Simulation summary

According to r2SCAN, Sc3MnSi3 (C2/m, monoclinic) has a plasma energy of 1.54 eV, a root-mean-square Fermi velocity of 1.65 ×10⁵ m/s, a ρ0λ product of 38.2 ×10⁻¹⁶ Ω m², a minimum plasma energy ħω_p of 1.24 eV, a ħω_p (max) of 1.74 eV and a resistivity × MFP along the best axis of 30.7 ×10⁻¹⁶ Ω m².